First-principles data

ordered Ga0.25Al0.75As (space group P-3m1, #164), -3.6% biaxial strain in the (11-20) plane; GGA-PBEsol; volume per atom 17.8 Å³ per atom